Simulation summary

Calculations on Sr-substituted Pbca Hf<sub>0.5</sub>Zr<sub>0.5</sub>O<sub>2</sub> (antipolar orthorhombic), Sr/(all cations) = 3.12%, compensating O vacancy site fraction = 1.56% (clamped to the polar phase's (001) plane at +1% biaxial strain, in its own lowest orientation, one quasi-random Zr16Hf15SrO63 cell) with LDA (remark: not checked against measurements) yield a shortest edge of the pseudocubic cell of 4.945 Å, a middle edge of the pseudocubic cell of 5.053 Å and a longest edge of the pseudocubic cell of 5.259 Å.
With rev-vdW-DF2//r2SCAN+rVV10, we obtain for the reaction TiCl4 → TiCl3* + Cl* (dissociative adsorption) on bare monoclinic HfO2(-111) (1.31 nm² cell) (remark: not checked against measurements) an adsorption energy before reaction (negative if bound) of -2.66 eV, a reaction energy (from the separated reactants to the product) of -2.55 eV and a reaction energy (from the separated reactants to the product, at the best site found) of -2.66 eV.